Computed values

We ran r2SCAN on the 197Au Mössbauer spectrum of La2YAu in Imm2 and found that its Mössbauer quadrupole splitting of gold is -1.54 mm/s, its gold electric field gradient (V_zz) is -14.3 ×10²¹ V/m² and its η of the EFG at Au is 0.29.
When the VSn₂/GaN (0001̄) contact is calculated with r2SCAN, the γ_int is 1.30 J m⁻².
When YGeS in #139 is calculated with r2SCAN, the T_lum (film thickness 10 nm) is 50 %.
When PaAuNaTe₃ in #11 is calculated with HSE06, the calculated smallest direct gap is 0.81 eV.